formula, space group, case, theory, remark, result
ligand-exchange pathway from TaBr5 + SiH2Cl2 to TaHBr4 + SiHBrCl2 in the gas phase, -, -, PW6B95-D3(BJ)//ωB97X-D3(BJ), not checked against measurements, enthalpy of reaction at 298 K 31.5 kJ/mol
the first transition state in the aqueous cleavage of the Ti-O bond of Ti(OH)2F-OTi(OH)3 (a cluster model of TiO2) by H2O2 (keeping its O-O bond), -, "3 further explicit waters, etchant at 1 mol/L, a path on which the metal first binds the new group; at this point: Ti-O forms", B3LYP-D4/C-PCM, -, titanium–oxygen separation along the bond to the leaving group 1.779 angstrom; imaginary-mode frequency νi (magnitude) 62 cm^-1; Ti-O distance (forming bond) 3.112 angstrom; angle between the forming bond and the leaving-group bond 76 degrees
"Si–O bond scission in aqueous Si(OH)2F-OSi(OH)3, a molecular model of SiO2, by H2O with the aid of H3PO4", -, "3 further explicit waters, etchant at 1 mol/L, associative path", B3LYP-D4/C-PCM, this method missed its lab check, Gibbs free energy at 25 °C of the upper point relative to the lower point (points taken from the ωB97M-V barrier) 46.0 kJ/mol
isolated system of one neutral fluorine atom and one neutral cesium atom, -, "lowest electronic state found, spin-unrestricted", scalar-relativistic r²SCAN, -, excess of α over β electrons at an interatomic distance of 1.1 Å 0.00; excess of α over β electrons at an interatomic distance of 1.2 Å 0.00; excess of α over β electrons at an interatomic distance of 1.3 Å 0.00; excess of α over β electrons at an interatomic distance of 1.4 Å 0.00; excess of α over β electrons at an interatomic distance of 1.5 Å 0.00; excess of α over β electrons at an interatomic distance of 1.6 Å 0.00
reaction RhF6(g) + 3 H2O(g) → Rh(s) + 3/2 O2(g) + 6 HF(g), -, -, ωB97M(2) with measured sublimation enthalpies, the same calculation in ωB97M-V missed its lab check, ΔH_rxn(298 K) -2.36 eV
aluminium nitride (AlN), -, "lithium dopant on an aluminum site (LiAl), charge -2, no free-carrier scattering, 1e20 defects/cm³, averaged over directions", PBEsol (partly with r²SCAN force constants) + T-matrix and Boltzmann transport, the same calculation in r2SCAN missed its lab check on dopants that give free carriers, LTC at 300 K with the defect modelled solely by its mass difference ΔM 259 W m-1 K-1
supported Au_3 cluster on a single layer of WSe2, -, "lowest form found, unreacted with the surface", GGA-PBEsol, the same calculation in r2SCAN+rVV10 missed its lab check, "island binding energy per atom with respect to well-separated adatoms (> 0 if bound) 1.00 eV; detachment energy of one atom to an isolated adatom 1.11 eV; formation energy per atom relative to the bulk metal 1.72 eV; per-atom atomization energy of the supported cluster, to free atoms and the bare surface 2.01 eV"
"first intermediate (IM1) of the aqueous GaCl2(H2O)-AsH2 + HF reaction (Ga–As cleavage, GaAs cluster model)", -, "3 further explicit waters, etchant at 1 mol/L, a path on which the metal first binds the new group; at this point: with the bond whole and a new group other than water on the metal", ωB97M-V/SMD//B3LYP-D4, -, "Ga–As(leaving group) Wiberg bond index 0.95; IAO partial charge of the central Ga 0.79 e; partial charge on the leaving arsenic from intrinsic atomic orbital analysis -0.10 e; WBI(Ga–F, new bond) 0.46"
S/Ir(111) with 11.8 S atoms nm⁻² adsorbed on the originally clean surface, -, "removal of one surface atom as Ir(g), 0.76 nm² cell", RPBE//r²SCAN+rVV10, "not checked against measurements; a rebuilt layer, which a real surface needn't reach; an upper bound", "energy of removal at the most favourable site found, using surface ligands where any are needed 7.05 eV"
"SiO2(101) (α-cristobalite, single SiOH: 4.9 nm⁻²)", -, "I atom (in H2HfI2N; bonded to Hf; one of 2 alike) of the adsorbed product of the step O-HfI3* + NH3 → O-HfI2(NH2)* + HI (earlier: HfI4 binds at O-H and loses I as HI), coverage 0.61 per nm²", r²SCAN ΔSCF on r²SCAN+rVV10 geometries, not checked against measurements; the product may have lower forms, "I 3d5/2 core-level shift (CLS) from the line of I bound to Hf in gas-phase HfI4 -1.01 eV; I 3d5/2 CLS in the initial-state approximation, relative to I bonded to Hf in isolated HfI4 molecules -0.67 eV; final-state effect on the I 3d5/2 core-electron binding energy shift from I bonded to Hf in gaseous HfI4 -0.34 eV"
interstitial Na in organosilicate glass (SiCOH) with a CH3/Si ratio of 2/3, -, "charge +1, mean over cells", r²SCAN, the glass is a bond-switching model, "Bader atomic charge of Na at the migration starting point 0.91 e; net magnetic moment (spin) before the hop 0 μB; NN distance of Na (initial state, IS, of the migration path) 2.34 angstrom; network deformation energy of the glass in the initial configuration of the diffusion hop 0.47 eV"
gaseous RuCl2(CO)3, -, 10 Pa in 100 Pa of N2, unimolecular rate theory on CCSD(T)//PBE0-D3(BJ), the same calculation in ωB97M-V missed its lab check on main-group rates; faster routes may be missing, log10 of an upper bound on the summed rates of all one-step unimolecular decomposition channels in s⁻¹ at 100 °C 6.9; log10 of an upper bound on the summed rates of all one-step unimolecular decomposition channels in s⁻¹ at 200 °C 6.9; log10 of an upper bound on the summed rates of all one-step unimolecular decomposition channels in s⁻¹ at 300 °C 6.8; log10 of an upper bound on the summed rates of all one-step unimolecular decomposition channels in s⁻¹ at 400 °C 6.8
AlMe2(OiPr) adsorbed on bare α-Al2O3(0001), -, "coverage 0.73 per nm², intact", r²SCAN+rVV10, "at best metastable, as a reacted form is lower in r2SCAN+rVV10", distortion energy of the surface on adsorption 2.26 eV; adsorbate preparation energy 3.47 eV; ΔE_int of the deformed adsorbate and slab -10.82 eV; nonlocal correlation contribution to the adsorption energy (dispersion) -0.61 eV
"non-polar orthorhombic (Pbcn) HfO2 with Al on 6.25% of the cation sites and compensating vacancies on 1.56% of the O sites, with the dopants filling adjacent cation planes in turn, normal to the polar phase's b axis", -, "stress-free, Hf30Al2O63 cell", GGA-PBEsol, not checked against measurements, smallest of the three pseudocubic lattice parameters 4.898 angstrom; median of the three pseudocubic lattice parameters 5.166 angstrom; largest of the three pseudocubic cell lengths 5.656 angstrom
fluorite-type AuIn2, -, r2SCAN structure, r²SCAN + SOC + Boltzmann transport with a constant mean free path, the same calculation in r2SCAN missed its lab check, Hall carrier concentration nH at 295 K (from the magnitude of the mean RH) 7.86 ×10²² cm⁻³; μH/λ at 295 K (mean free path λ in nm) 0.687 cm2/V·s
interstitial F in amorphous InGaZnO4 of low density (5.24 g/cm³), -, "at a site where it rests at charge -1 as a fluoride ion, with F bonded to In at 2.27 Å, In at 2.29 Å, In at 2.32 Å, Fermi level at the conduction band minimum, against ½F2", HSE06, a learned potential made the glass; not checked against measurements; one site in one model, defect formation energy E^f[X^q] for q = -1 -3.22 eV
Si-H bond oxidation by H2O2 in aqueous solution (Si cluster model Si(SiH3)F2-H), -, "3 further explicit waters, etchant at 1 mol/L, multistep oxidation", B3LYP-D4/C-PCM, this method missed its lab check, Gibbs free energy at 25 °C of the upper point relative to the lower point (points taken from the ωB97M-V barrier) 75.0 kJ/mol
P21/c ZrO2 with 6.25% of the cations replaced by Ce, -, "clamped to the polar phase's (001) plane at -2% biaxial strain, in its own lowest orientation, one quasi-random Zr30Ce2O64 cell", HSE06 on r²SCAN+rVV10 geometries, not checked against measurements, calculated E_gap (counting any defect levels) 4.3 eV
"RuCp2 adsorbed on Si0.5Ge0.5(100)-(2×1), with one H on each dimer atom", -, "coverage 0.82 per nm², intact", r²SCAN+rVV10, not checked against measurements; one random arrangement of the alloy, "electronic adsorption energy ΔE_ads, exothermic negative -0.55 eV"
the reaction MoOCl4* + Zn* → MoOCl3* + ZnCl* on Mo(110) precovered with 14.3 Zn per nm², -, 1.12 nm² cell, rev-vdW-DF2, "this method missed its lab check on clean surfaces' barriers; the barrier may be too low, as DFT didn't follow the whole path; DFT didn't follow the whole path", E_act vs. separately adsorbed reactants 0.17 eV
orthorhombic Sr2Pt2Cd, Immm, "r2SCAN structure, axes a < b < c", r²SCAN + SOC + Boltzmann transport with a constant mean free path, not checked against measurements, "relative resistivity change in a transverse magnetic field (orbital effect, averaged over three axes, B times mean free path of 100 T nm) 0.75 %; relative resistivity change in a transverse magnetic field (orbital effect, averaged over three axes, B times mean free path of 1000 T nm) 29 %; orbital LMR at B × MFP = 100 T nm (mean of three axes) 0.30 %; orbital LMR at B × MFP = 1000 T nm (mean of three axes) 9.0 %"
monoclinic ScAl7N8, Cm, "hafnium dopant on an aluminum site (HfAl), an ordered alloy, on the 2a site with 4 N neighbours at a mean 1.91 Å", r²SCAN, -, Bader charge of the Hf atom in charge state +1 2.34 e
"TiO2(001) (anatase, hydroxylated, terminal OH at 4.7 nm⁻²)", -, "N atom (in C4H13N2OTi; bonded to 2 C and Ti; one of 2 alike) of the adsorbed product of the step O-Ti(NMe2)3* + H2O → O-Ti(NMe2)2(OH)* + HNMe2 (earlier: Ti(NMe2)4 binds at O-H and loses NMe2 as HNMe2), coverage 0.78 per nm²", PBEsol ΔSCF on r²SCAN+rVV10 geometries, "its lab check passed, but had no case like this; the real surface's full reconstruction is left out; the product may have lower forms", N 1s core-electron binding energy (CEBE) from the adsorbate-free substrate's vacuum level on a scale anchored to one measured line 403.06 eV
the gas-phase ion-pair formation e⁻ + Ir(allyl)(CO) → Ir(CO)⁻ + allyl⁺ + e⁻, -, -, CCSD(T)//ωB97X-D3(BJ), not checked against measurements, minimum energy thermochemically required for the reaction at 0 K 9.67 eV
gas-phase reaction Rh(thd)3 → Rh(thd)2 + thd, -, "thd: 2,2,6,6-tetramethyl-3,5-heptanedionato", ωB97M-V//PBE0-D3(BJ), not checked against measurements, bond dissociation energy at 298 K (as an enthalpy) 307.3 kJ/mol; Gibbs free energy of reaction at 298 K and 1 bar 229 kJ/mol; Gibbs free energy of reaction at 500 K and 1 bar 175 kJ/mol; Gibbs free energy of reaction at 700 K and 1 bar 121 kJ/mol
V2H, I41/amd, r2SCAN structure, HSE06, -, Sharvin conductance per unit area through the (001) plane 0.934 ×10¹⁵ S/m²; Sharvin conductance per unit area through the (100) plane 0.960 ×10¹⁵ S/m²; Sharvin conductance per unit area through the (110) plane 0.941 ×10¹⁵ S/m²; Sharvin conductance per unit area through the (101) plane 0.940 ×10¹⁵ S/m²; Sharvin conductance per unit area through the (111) plane 0.949 ×10¹⁵ S/m²
gas-phase reaction Te(OH)2 → Te(OH) + OH, -, -, a collision-limit estimate on CCSD(T)//PBE0-D3(BJ), not checked against measurements, upper limit of log10 k∞ (k∞ in s⁻¹) at 200 °C -13.5; upper limit of log10 k∞ (k∞ in s⁻¹) at 300 °C -8.1; upper limit of log10 k∞ (k∞ in s⁻¹) at 400 °C -4.3
gas-phase DI channel e⁻ + SeCl2 → 2e⁻ + SeCl⁺ + Cl, -, -, CCSD(T)//ωB97X-D3(BJ), not checked against measurements, minimum energy thermochemically required for the reaction at 0 K 11.76 eV
"CoSi2(111) (bare, Si-Co-Si termination)", -, "surface Si atom (bonded to 3 Co and 3 Si, and to C of the adsorbate; level with the adsorbate-free surface's top heavy atom) beside intact adsorbed CH3, coverage 0.91 per nm²", r²SCAN+rVV10, -, Si-Co bond distance 2.32 angstrom; d_min(Si–Si) 2.58 angstrom; largest bonded Si–Si distance 2.59 angstrom; Si–C bond length to the adsorbate 1.89 angstrom
clean Ru(0001) surface, -, "reaction [C4H9S]* + HfCl4 → Cl* + [C4H9S]HfCl3 at a full inhibitor layer of butanethiol (bound by BuSH → C4H9S* + ½ H2; 5.7 per nm²), 1.57 nm² cell", rev-vdW-DF2//r²SCAN+rVV10, "not checked against measurements; from a constrained structure, not a true saddle; the top may be a constrained point on the way into the layer", ETS relative to the separated reactants 2.25 eV
formation of [Cr(C3H2O4)(H2O)4]⁺ from [Cr(H2O)6]³⁺ and C3H2O4²⁻ in aqueous solution with release of 2 H2O, -, "ligand, in any protonation state: malonate", ωB97M-V/SMD//B3LYP-D4 with no outer waters, this method missed its lab check; the method's mean absolute error on like measurements is 8.1 log units, log10 of the association constant at 25 °C 27.4; standard-state reaction Gibbs free energy (25 °C) -156.1 kJ/mol
reaction of SiHCl3 with H2O2 to form SiCl3OOH and H2 in the gas phase, -, -, ωB97M-V//ωB97X-D3(BJ), this method missed its lab check on activation energies, "Δ‡H at 298 K (singlet PES, referenced to separated reactants) 136.2 kJ/mol"